Calculated properties

When a 2D sheet of rhombohedral GeAs2Te4 in No. 166 (2-layer) is calculated with TASK, the ionisation energy is 4.55 eV. We ran DFT-r2SCAN on the (001) surface of orthorhombic TaTlSe3 in No. 62 (22.1 Å thick film) and found that its ionisation energy is 5.32 eV. We ran MS-B86bl on the (100) surface of orthorhombic perovskite ZnGeO3 (7.6 Å thick film) and found that its ionisation energy is 6.47 eV. We ran DFT-HSE06 on the (11-20) surface of hexagonal Au2Sr2PAs in No. 187 (4.4 Å thick film) and found that its ionisation energy is 3.92 eV.